First-principles data

| Crystal | Space group | System | Functional | Computed E_gap [eV] |
|---|---|---|---|---|
| Ba3Sr3P3ICl2 | Cm | (001) plane strained biaxially by -3.6% | HSE12 | 2.18 |
| ZrSn2S4Se2 | P3m1 | at 4 GPa | HSE06+D3(BJ) | 0.82 |